Relaxed structures from a DFT study of interstitial O near the interface of amorphous HfO2 on amorphous InGa3Zn2O8

They can include metastable forms and reference structures, such as a clean host or a free molecule. Learned potentials proposed many of the starting structures, and made any amorphous part.

A periodic cell (Ga30Hf40In10O161Zn20, charge +1, net moment 1 μB), relaxed in HSE06:
261
Lattice="11 0 0 0 11 0 0 0 25.96" pbc="T T T"
O 6.335 8.35 0.003
Ga 0.861 4.837 0.217
O 0.641 1.323 0.382
Ga 1.829 9.326 0.566
O 4.524 5.728 0.705
O 4.303 10.975 0.665
O 0.6 7.981 0.792
O 3.482 8.443 0.903
Zn 4.772 1.876 1.018
O 10.27 5.818 0.97
In 9.746 2.425 1.109
O 7.696 9.955 1.327
Zn 7.286 0.842 1.723
O 1.841 5.485 1.692
O 7.194 5.845 1.721
Zn 7.093 7.952 1.805
In 9.774 9.821 1.854
O 1.02 10.334 1.934
Ga 1.402 1.27 2.138
Zn 5.752 4.553 2.15
Ga 4.51 9.759 2.099
O 3.153 2.007 2.191
O 6.236 2.594 2.159
Ga 0.521 6.753 2.282
O 9.061 7.789 2.331
O 0.593 3.007 2.395
In 3.475 6.758 2.445
O 9.345 0.855 2.487
Ga 8.911 5.581 2.541
O 8.9 3.701 2.559
Zn 2.638 3.823 2.712
O 5.227 8.062 2.865
O 5.767 0.035 2.999
O 1.725 7.841 3.147
O 4.24 4.913 3.367
O 3.331 10.151 3.457
O 10.604 5.769 3.562
Zn 4.04 0.983 3.716
Zn 7.586 2.819 3.655
Ga 1.504 9.642 3.734
Ga 0.183 4.048 3.896
O 10.299 9.635 3.991
O 1.176 0.731 4.074
O 8.191 6.055 4.284
In 10.094 0.78 4.519
In 9.062 7.949 4.493
Ga 6.749 10.633 4.477
O 1.916 4.261 4.569
Ga 5.448 7.865 4.717
O 7.105 8.869 4.67
O 8.022 0.962 4.94
O 3.481 6.899 4.885
O 10.264 2.944 5.039
O 6.593 3.58 5.068
Ga 3.469 5.059 5.165
O 3.69 1.927 5.292
Ga 7.228 5.192 5.541
O 1.627 9.3 5.591
O 5.907 6.43 5.722
O 5.885 0.207 5.992
In 1.913 1.207 6.03
Ga 2.776 8.025 6.135
Zn 5.07 2.899 6.155
O 4.588 8.682 6.346
O 9.745 7.886 6.448
O 10.814 0.301 6.557
Zn 0.035 9.297 6.703
Ga 7.447 1.083 6.773
Ga 10.472 3.383 6.806
O 4.081 4.522 6.835
Ga 4.757 10.359 7.134
O 1.062 2.602 7.325
O 10.559 5.128 7.29
O 7.964 5.182 7.255
Zn 5.679 7.222 7.423
O 3.046 10.989 7.409
O 6.321 2.32 7.557
O 9.097 2.312 7.555
Ga 9.141 6.602 7.614
O 2.068 7.427 7.72
O 8.313 10.744 7.786
Ga 9.918 0.638 8.183
O 7.419 7.632 8.242
Zn 0.945 5.891 8.265
In 7.708 3.603 8.645
O 5.791 10.382 8.635
O 0.443 9.794 8.672
Ga 4.226 4.667 8.765
O 4.561 6.643 8.895
Ga 7.469 9.399 8.866
Ga 2.227 10.334 8.928
Zn 1.794 2.636 9.032
Zn 5.463 1.558 9.18
O 3.782 2.888 9.183
O 10.216 6.889 9.204
Ga 2.869 7.387 9.462
O 6.039 4.628 9.569
O 2.378 5.465 9.598
O 3.48 9.171 9.616
O 1.983 0.779 9.995
O 9.922 0.975 10.005
O 7.205 2.035 10.039
Ga 10.754 8.678 10.014
O 8.98 9.289 10.13
In 6.328 6.638 10.209
O 8.884 4.164 10.419
O 6.453 8.824 10.499
O 1.359 7.828 10.622
O 1.07 3.154 10.736
Ga 9.563 5.871 10.664
Ga 4.902 9.904 10.676
O 4.848 0.729 10.785
Ga 8.337 0.942 10.985
Zn 0.49 0.449 11.124
O 8.153 6.843 11.194
In 3.328 1.996 11.251
Ga 1.808 4.789 11.367
Zn 7.199 3.47 11.473
O 3.485 4.027 11.729
O 10.991 5.374 11.693
Ga 7.987 8.777 11.685
O 5.056 6.726 11.864
O 0.122 9.607 11.877
In 10.244 3.18 12.023
O 7.757 10.667 12.175
O 4.595 9.461 12.419
O 8.324 2.12 12.464
Ga 4.668 5.114 12.517
Ga 1.161 8.056 12.515
O 10.893 1.279 12.774
O 2.729 0.968 12.946
O 6.2 4.174 12.858
O 2.135 6.35 12.869
Zn 5.708 8.091 13.198
O 1.209 3.713 13.324
O 10.62 7.433 13.443
O 7.627 8.248 13.4
Zn 10.374 10.414 13.47
Zn 3.475 10.274 13.64
O 9.659 4.277 13.784
Hf 0.273 5.541 13.869
Hf 7.391 0.769 13.997
Hf 1.409 1.91 14.103
O 2.135 8.663 14.085
O 5.662 1.955 14.364
O 4.36 5.254 14.398
Zn 8.919 7.394 14.53
Hf 3.206 6.936 14.728
O 8.924 10.655 14.73
Hf 5.818 3.942 14.888
O 4.926 7.996 14.974
O 0.562 10.948 15.108
O 8.318 2.115 15.314
O 6.132 10.659 15.26
O 1.677 5.692 15.388
O 7.346 4.994 15.544
O 2.77 2.339 15.553
O 0.03 2.406 15.612
O 10.094 5.933 15.635
O 3.365 10.62 15.568
Hf 9.279 3.96 15.788
Hf 4.649 1.154 15.991
Hf 9.84 0.87 16.097
Hf 1.647 9.545 16.14
O 7.888 7.736 16.255
Hf 6.12 8.956 16.461
O 5.148 3.214 16.627
O 2.709 7.701 16.62
O 0.009 8.161 16.675
O 0.003 4.163 17.128
Hf 0.709 6.252 17.085
Hf 1.762 3.011 17.193
Hf 7.225 6.05 17.41
O 5.487 7.179 17.465
O 10.178 10.469 17.523
O 5.851 0.985 17.614
O 8.528 4.449 17.636
Hf 9.259 8.608 17.753
O 7.55 9.759 17.819
O 9.43 1.905 17.874
O 2.157 10.112 17.921
O 3.376 1.878 17.989
O 2.213 4.832 18.045
O 5.011 9.567 18.097
O 0.922 1.758 18.538
O 5.879 4.697 18.451
Hf 3.698 8.013 18.468
Hf 5.2 2.626 18.69
O 8.417 6.989 18.68
Hf 10.003 3.704 18.917
O 10.776 5.803 18.936
O 1.669 7.516 18.996
Hf 10.098 0.509 19.255
Hf 6.441 10.861 19.255
Hf 2.643 0.486 19.354
O 6.166 5.498 19.438
O 10.204 8.542 19.543
O 6.915 2.105 19.733
O 3.82 6.432 19.76
Hf 1.759 5.632 19.934
O 4.624 0.915 19.998
O 3.219 9.416 20.128
O 8.395 10.792 20.125
O 8.74 4.574 20.214
O 0.674 3.922 20.32
O 0.78 10.864 20.255
O 4.534 3.517 20.435
O 9.807 2.141 20.496
Hf 9.501 6.515 20.466
Hf 1.003 8.809 20.545
O 6.171 9.748 20.991
O 2.4 1.773 21.09
Hf 7.623 3.193 21.305
O 0.427 6.839 21.28
O 8.082 7.688 21.311
Hf 4.653 5.352 21.384
Hf 0.549 2.317 21.552
O 2.59 5.531 21.791
Hf 8.163 9.625 21.838
O 6.64 4.881 21.945
Hf 4.371 9.064 21.892
Hf 4.246 2.02 21.996
O 10.308 9.474 21.967
O 5.315 7.199 22.057
O 2.305 8.426 22.193
O 9.167 5.687 22.435
O 6.251 2.117 22.511
O 4.201 10.984 22.519
O 4.22 3.955 22.945
Hf 7.282 6.652 22.934
O 8.691 2.822 22.979
O 0.457 3.477 23.146
Hf 1.615 6.765 23.117
O 0.463 0.931 23.23
O 7.304 8.665 23.518
O 8.709 10.752 23.521
Hf 10.699 10.151 23.78
Hf 9.634 4.403 23.923
O 3.17 1.712 24.04
O 0.309 8.187 23.985
O 4.321 8.943 24.019
Hf 7.115 2.185 24.435
O 5.821 5.948 24.45
O 3.136 6.361 24.386
O 0.321 5.783 24.545
Hf 3.929 10.873 24.575
O 6.087 0.29 24.683
Hf 1.271 2.188 24.675
O 8.537 6.452 24.701
Hf 4.143 4.474 24.858
O 1.935 10.264 24.965
O 8.028 3.895 25.11
Hf 7.519 9.949 25.168
Hf 4.669 7.454 25.343
O 5.42 2.983 25.419
Hf 10.192 7.349 25.432
O 10.674 3.487 25.545
O 2.329 3.822 25.496
O 9.625 9.398 25.548
Zn 7.2 5.47 25.821
O 8.219 1.26 25.898

A periodic cell (Ga30Hf40In10O161Zn20, charge +1, net moment 1 μB), relaxed in HSE06:
261
Lattice="11 0 0 0 11 0 0 0 25.96" pbc="T T T"
O 6.327 8.337 0.01
Ga 0.848 4.84 0.217
O 0.63 1.324 0.385
Ga 1.821 9.319 0.571
O 4.521 5.725 0.71
O 4.296 10.977 0.672
O 0.602 7.967 0.788
O 3.477 8.442 0.911
Zn 4.763 1.882 1.012
O 10.256 5.816 0.973
In 9.74 2.423 1.113
O 7.676 9.96 1.331
Zn 7.273 0.851 1.717
O 1.831 5.484 1.694
O 7.193 5.844 1.715
Zn 7.086 7.95 1.813
In 9.758 9.827 1.862
O 1.011 10.331 1.934
Ga 1.395 1.269 2.139
Zn 5.735 4.561 2.129
Ga 4.505 9.76 2.105
O 3.146 2.009 2.19
O 6.223 2.601 2.155
Ga 0.514 6.753 2.284
O 9.056 7.795 2.33
O 0.586 3.007 2.397
O 9.335 0.855 2.492
Ga 8.904 5.577 2.543
In 3.467 6.757 2.452
O 8.891 3.698 2.562
Zn 2.632 3.825 2.712
O 5.223 8.062 2.87
O 5.759 0.039 3.002
O 1.717 7.84 3.154
O 4.236 4.915 3.37
O 3.323 10.152 3.459
O 10.595 5.769 3.563
Zn 4.035 0.986 3.714
Zn 7.569 2.826 3.651
Ga 1.494 9.643 3.734
Ga 0.181 4.049 3.898
O 10.296 9.636 3.995
O 1.169 0.728 4.072
O 8.182 6.059 4.282
In 10.089 0.783 4.523
In 9.064 7.948 4.495
Ga 6.749 10.634 4.472
O 1.913 4.267 4.569
Ga 5.452 7.864 4.72
O 7.106 8.87 4.669
O 8.02 0.959 4.945
O 3.479 6.9 4.892
O 10.266 2.943 5.042
O 6.593 3.578 5.077
Ga 3.469 5.058 5.167
O 3.685 1.921 5.294
Ga 7.227 5.192 5.545
O 1.627 9.309 5.595
O 5.906 6.43 5.73
O 5.88 0.209 5.985
In 1.913 1.185 6.029
Ga 2.78 8.036 6.135
Zn 5.07 2.888 6.158
O 4.594 8.683 6.349
O 9.744 7.89 6.453
O 10.814 0.297 6.562
Zn 0.038 9.297 6.719
Ga 7.44 1.074 6.774
Ga 10.487 3.383 6.808
O 4.082 4.513 6.837
Ga 4.765 10.36 7.136
O 1.076 2.595 7.317
O 10.563 5.133 7.275
O 7.964 5.19 7.259
Zn 5.678 7.225 7.429
O 3.052 10.98 7.418
O 6.324 2.316 7.56
O 9.107 2.321 7.558
Ga 9.143 6.606 7.619
O 2.079 7.449 7.727
O 8.316 10.744 7.789
Ga 9.915 0.649 8.181
Zn 0.951 5.909 8.232
O 7.413 7.638 8.259
In 7.715 3.602 8.639
O 5.803 10.403 8.631
O 0.462 9.79 8.686
Ga 4.238 4.657 8.761
O 4.563 6.637 8.901
Ga 7.47 9.407 8.883
Ga 2.247 10.32 8.941
Zn 1.83 2.595 9.017
Zn 5.486 1.52 9.192
O 3.805 2.874 9.201
O 10.225 6.89 9.201
Ga 2.876 7.387 9.473
O 6.051 4.629 9.57
O 2.38 5.455 9.558
O 3.504 9.169 9.643
O 2.024 0.772 10.01
O 9.927 0.966 10.003
O 7.221 2.034 10.034
Ga 10.769 8.676 10.03
O 8.985 9.277 10.14
In 6.338 6.643 10.207
O 8.895 4.171 10.426
O 6.449 8.836 10.519
O 1.38 7.829 10.637
O 1.007 3.144 10.673
Ga 9.577 5.879 10.669
Ga 4.894 9.889 10.747
O 4.886 0.717 10.832
Ga 8.344 0.938 10.985
Zn 0.509 0.449 11.109
O 8.161 6.842 11.201
In 3.362 1.984 11.278
Ga 1.773 4.746 11.267
Zn 7.195 3.488 11.455
O 3.439 4.037 11.708
O 0.045 5.425 11.666
Ga 7.987 8.77 11.704
O 5.056 6.745 11.854
O 0.139 9.606 11.881
In 10.241 3.174 12.003
O 7.779 10.661 12.173
O 8.298 2.124 12.469
Ga 4.622 5.136 12.489
O 4.576 9.457 12.492
Ga 1.173 8.079 12.551
O 10.882 1.271 12.736
O 6.147 4.163 12.817
O 2.162 6.429 12.939
O 2.704 0.98 12.959
Zn 5.692 8.066 13.239
O 1.187 3.702 13.3
O 7.609 8.229 13.416
Zn 10.336 10.429 13.443
O 10.612 7.446 13.462
O 9.642 4.335 13.693
Zn 3.457 10.307 13.703
Hf 0.311 5.558 13.84
Hf 7.373 0.813 13.977
Hf 1.362 1.909 14.12
O 2.12 8.698 14.176
O 5.613 1.956 14.369
O 4.355 5.282 14.351
Zn 8.898 7.368 14.568
O 8.878 10.631 14.705
Hf 3.207 6.946 14.79
Hf 5.803 3.95 14.855
O 4.962 8.01 15.074
O 0.539 10.955 15.1
O 8.241 2.077 15.331
O 6.138 10.688 15.277
O 10.813 2.37 15.423
O 1.711 5.668 15.386
O 7.391 4.881 15.537
O 2.708 2.381 15.577
O 10.134 5.875 15.616
O 3.33 10.678 15.62
Hf 9.332 3.894 15.677
Hf 9.79 0.805 16.095
Hf 4.621 1.209 16.056
Hf 1.583 9.556 16.172
O 7.838 7.723 16.273
Hf 6.222 9.058 16.396
O 5.116 3.261 16.607
O 2.646 7.716 16.671
O 10.974 8.106 16.681
O 5.06 6.032 16.811
O 0.125 4.071 17.074
Hf 0.701 6.212 17.056
Hf 1.945 3.095 17.293
Hf 7.229 5.655 17.537
O 10.292 10.388 17.498
O 5.868 1.02 17.636
O 8.686 4.327 17.578
O 5.319 7.032 17.613
Hf 9.211 8.526 17.755
O 7.638 9.836 17.793
O 9.451 1.808 17.885
O 3.473 1.898 18.012
O 2.285 10.046 17.955
O 2.267 4.943 18.081
O 5.125 9.442 18.09
O 0.994 1.802 18.52
Hf 3.51 8.208 18.551
Hf 5.345 2.79 18.709
O 8.318 6.894 18.693
O 6.194 4.62 18.806
Hf 10.133 3.604 18.881
O 10.784 5.776 18.903
O 1.585 7.601 19.104
Hf 10.071 0.417 19.248
Hf 6.439 10.908 19.285
Hf 2.675 0.529 19.378
O 10.113 8.513 19.573
O 6.951 2.039 19.782
O 3.802 6.537 19.769
O 4.648 0.913 20.037
Hf 1.732 5.689 19.958
O 8.846 4.49 20.168
O 3.234 9.502 20.19
O 0.779 10.843 20.211
O 8.381 10.778 20.156
O 0.742 3.908 20.311
O 4.419 3.499 20.425
Hf 9.456 6.459 20.444
O 9.884 2.078 20.463
Hf 0.897 8.829 20.64
O 6.169 9.746 21.013
O 2.391 1.713 21.119
Hf 7.622 3.247 21.264
Hf 4.618 5.363 21.308
O 0.359 6.807 21.321
O 8.089 7.678 21.331
Hf 0.555 2.305 21.56
O 6.601 4.936 21.791
O 2.579 5.558 21.797
Hf 4.373 9.068 21.925
Hf 8.136 9.611 21.855
Hf 4.254 2.022 21.987
O 10.306 9.497 21.987
O 5.285 7.193 22.08
O 2.277 8.425 22.2
O 9.082 5.626 22.409
O 6.242 2.16 22.509
O 4.217 10.989 22.55
O 8.68 2.825 22.941
O 4.22 3.982 22.921
Hf 7.238 6.648 22.922
O 0.446 3.482 23.146
Hf 1.601 6.764 23.136
O 0.45 0.933 23.242
O 7.262 8.659 23.522
O 8.695 10.738 23.541
Hf 10.689 10.16 23.82
Hf 9.621 4.395 23.906
O 0.286 8.193 23.994
O 4.295 8.945 24.044
O 3.157 1.724 24.053
Hf 7.108 2.182 24.418
O 5.81 5.931 24.446
O 3.117 6.362 24.405
O 0.296 5.785 24.542
Hf 3.912 10.882 24.587
O 6.08 0.291 24.691
Hf 1.259 2.199 24.682
O 8.525 6.465 24.683
Hf 4.136 4.467 24.833
O 1.913 10.264 24.972
O 8.008 3.899 25.079
Hf 7.498 9.943 25.177
O 5.411 2.981 25.408
Hf 10.171 7.346 25.441
Hf 4.658 7.444 25.353
O 10.657 3.49 25.547
O 2.315 3.833 25.491
O 9.613 9.399 25.57
Zn 7.202 5.475 25.814
O 8.214 1.271 25.9

A periodic cell (Ga30Hf40In10O161Zn20), relaxed in HSE06:
261
Lattice="11 0 0 0 11 0 0 0 25.96" pbc="T T T"
O 6.288 8.352 0.019
Ga 0.843 4.838 0.196
O 0.622 1.329 0.396
Ga 1.803 9.331 0.57
O 4.51 5.736 0.728
O 4.283 10.98 0.672
O 0.543 8.014 0.817
O 3.451 8.447 0.913
Zn 4.749 1.887 0.998
O 10.253 5.822 0.966
In 9.733 2.422 1.111
O 7.68 9.957 1.323
Zn 7.268 0.846 1.707
O 1.82 5.49 1.678
O 7.182 5.844 1.716
Zn 7.072 7.951 1.804
In 9.76 9.813 1.849
O 1.017 10.344 1.946
Ga 1.392 1.274 2.144
O 6.209 2.608 2.149
Zn 5.707 4.568 2.1
Ga 4.494 9.763 2.1
O 3.141 2.015 2.192
Ga 0.508 6.756 2.275
O 9.031 7.789 2.342
O 0.582 3.01 2.404
In 3.461 6.757 2.45
O 9.335 0.849 2.488
Ga 8.896 5.589 2.537
O 8.892 3.706 2.561
Zn 2.617 3.832 2.707
O 5.214 8.068 2.869
O 5.76 0.043 2.997
O 1.716 7.837 3.152
O 4.223 4.911 3.372
O 3.325 10.157 3.467
Zn 7.548 2.849 3.632
O 10.592 5.776 3.558
Zn 4.037 0.995 3.712
Ga 1.497 9.641 3.737
Ga 0.168 4.055 3.897
O 10.295 9.634 3.988
O 1.169 0.736 4.082
O 8.186 6.054 4.288
In 10.089 0.782 4.518
In 9.055 7.951 4.497
Ga 6.747 10.639 4.471
O 1.9 4.272 4.57
Ga 5.441 7.867 4.717
O 7.097 8.874 4.674
O 8.024 0.955 4.947
O 3.48 6.901 4.891
O 10.26 2.949 5.046
O 6.595 3.577 5.084
Ga 3.46 5.057 5.165
O 3.686 1.937 5.291
Ga 7.228 5.193 5.55
O 1.622 9.296 5.593
O 5.91 6.436 5.725
O 5.879 0.22 5.982
In 1.912 1.21 6.032
Ga 2.776 8.027 6.142
Zn 5.066 2.9 6.169
O 4.588 8.688 6.343
O 9.747 7.892 6.45
O 10.818 0.303 6.563
Zn 0.037 9.3 6.718
Ga 7.446 1.081 6.771
Ga 10.479 3.392 6.811
O 4.077 4.526 6.834
Ga 4.76 10.366 7.129
O 1.065 2.604 7.331
O 10.578 5.138 7.291
O 7.979 5.187 7.258
Zn 5.686 7.238 7.42
O 3.048 10.988 7.403
O 6.334 2.322 7.559
O 9.108 2.324 7.564
Ga 9.161 6.603 7.619
O 2.077 7.433 7.728
O 8.325 10.754 7.79
Ga 9.926 0.656 8.187
O 7.429 7.643 8.241
Zn 0.959 5.893 8.287
O 5.807 10.398 8.617
In 7.714 3.609 8.653
O 0.461 9.786 8.681
Ga 4.228 4.67 8.771
O 4.573 6.653 8.886
Ga 7.482 9.411 8.869
Ga 2.241 10.332 8.929
Zn 1.817 2.645 9.031
Zn 5.483 1.555 9.183
O 3.802 2.877 9.158
O 10.24 6.892 9.207
Ga 2.888 7.389 9.47
O 6.045 4.639 9.554
O 2.401 5.462 9.6
O 3.502 9.177 9.61
O 1.998 0.78 9.992
O 9.941 0.979 10.011
Ga 10.783 8.679 10.039
O 7.218 2.048 10.055
O 9.002 9.296 10.132
In 6.355 6.65 10.184
O 8.907 4.168 10.412
O 6.468 8.847 10.491
O 1.391 7.823 10.636
O 1.104 3.162 10.737
Ga 9.586 5.873 10.671
Ga 4.907 9.902 10.695
O 4.867 0.725 10.786
Ga 8.354 0.949 10.991
Zn 0.513 0.445 11.13
In 3.344 1.989 11.249
O 8.173 6.852 11.172
Ga 1.843 4.796 11.403
Zn 7.252 3.487 11.501
O 3.536 4.021 11.674
O 0.009 5.372 11.697
Ga 7.999 8.794 11.684
O 5.077 6.737 11.825
O 0.164 9.598 11.88
In 10.293 3.177 12.022
O 7.771 10.682 12.18
O 4.588 9.448 12.427
O 8.37 2.128 12.466
Ga 4.716 5.11 12.463
Ga 1.213 8.04 12.549
O 10.946 1.284 12.782
O 6.261 4.219 12.871
O 2.153 6.338 12.877
O 2.781 0.956 12.951
Zn 5.715 8.077 13.19
O 1.268 3.717 13.307
O 7.631 8.236 13.375
O 10.643 7.438 13.46
Zn 10.407 10.405 13.466
Zn 3.536 10.268 13.705
O 9.724 4.245 13.787
Hf 0.305 5.547 13.882
Hf 7.438 0.81 14.02
Hf 1.475 1.922 14.104
O 2.186 8.617 14.145
O 4.332 5.233 14.293
O 5.725 2.025 14.434
Zn 8.925 7.426 14.56
O 8.955 10.651 14.715
Hf 3.291 6.891 14.836
Hf 5.818 4.018 14.921
O 4.956 8.064 14.986
O 0.6 10.901 15.082
O 8.421 2.089 15.315
O 6.174 10.704 15.275
O 1.699 5.663 15.409
O 2.858 2.416 15.523
O 7.423 4.923 15.58
O 10.115 5.922 15.634
O 3.384 10.669 15.603
O 0.153 2.347 15.655
Hf 9.288 3.961 15.786
Hf 9.91 0.825 16.103
Hf 4.661 1.223 16.055
Hf 1.649 9.506 16.138
O 7.894 7.848 16.195
Hf 6.199 9.012 16.418
O 5.243 3.314 16.701
O 2.691 7.694 16.663
O 0.01 8.134 16.692
O 5.094 6.033 16.754
O 10.999 4.138 17.123
Hf 0.693 6.23 17.084
Hf 1.796 3.017 17.175
O 5.389 7.232 17.503
O 10.192 10.386 17.508
O 5.862 1.037 17.653
O 8.517 4.278 17.669
Hf 6.993 5.623 17.66
Hf 9.169 8.509 17.735
O 9.464 1.828 17.875
O 7.58 9.783 17.857
O 2.258 10.036 17.928
O 3.423 1.899 17.953
O 2.179 4.837 18.063
O 5.085 9.523 18.13
O 0.97 1.752 18.518
Hf 3.58 8.148 18.517
O 8.235 6.883 18.669
Hf 5.264 2.773 18.751
Hf 10.047 3.635 18.917
O 10.74 5.779 18.927
O 6.065 4.667 19.106
O 1.598 7.539 19.053
Hf 10.041 0.424 19.244
Hf 2.639 0.515 19.335
Hf 6.4 10.884 19.274
O 10.1 8.452 19.564
O 3.806 6.483 19.697
O 6.899 2.043 19.795
Hf 1.728 5.633 19.935
O 4.597 0.915 20.018
O 8.806 4.514 20.23
O 3.205 9.448 20.17
O 0.744 10.799 20.179
O 8.358 10.778 20.161
O 0.693 3.894 20.336
O 4.26 3.443 20.433
Hf 9.43 6.488 20.436
O 9.833 2.079 20.47
Hf 0.909 8.788 20.583
O 6.138 9.748 21.021
O 2.335 1.649 21.131
Hf 4.668 5.327 21.184
Hf 7.586 3.227 21.269
O 0.361 6.789 21.308
O 8.04 7.679 21.326
Hf 0.52 2.29 21.557
O 2.618 5.575 21.756
Hf 8.105 9.611 21.844
O 6.592 4.909 21.857
Hf 4.346 9.047 21.906
Hf 4.199 2.005 21.988
O 5.264 7.174 22.039
O 10.279 9.469 21.971
O 2.254 8.422 22.193
O 9.081 5.67 22.444
O 6.206 2.145 22.514
O 4.189 10.969 22.546
O 8.663 2.814 22.941
O 4.21 3.969 22.899
Hf 7.208 6.65 22.925
O 0.434 3.469 23.148
Hf 1.599 6.749 23.098
O 0.416 0.925 23.251
O 7.219 8.664 23.519
O 8.671 10.732 23.529
Hf 10.665 10.14 23.787
Hf 9.612 4.386 23.888
O 3.14 1.713 24.046
O 0.298 8.186 23.994
O 4.271 8.929 24.038
Hf 7.086 2.188 24.413
O 3.093 6.351 24.41
O 0.285 5.778 24.528
O 5.782 5.938 24.455
Hf 3.903 10.868 24.577
O 6.067 0.292 24.696
Hf 1.244 2.185 24.68
O 8.487 6.515 24.71
Hf 4.12 4.468 24.784
O 1.905 10.274 24.975
O 7.99 3.917 25.057
Hf 7.482 9.932 25.164
O 5.395 2.989 25.404
Hf 10.166 7.341 25.422
Hf 4.629 7.44 25.357
O 10.643 3.489 25.545
O 2.305 3.824 25.476
O 9.594 9.395 25.546
Zn 7.188 5.485 25.812
O 8.199 1.293 25.903
